Simulation summary

Within GGA-PBEsol, Al2 Ti1 (Fm-3m) (remark: without LO-TO splitting) is found to have a maximum zone-center phonon frequency (no LO-TO splitting) of 326 cm-1.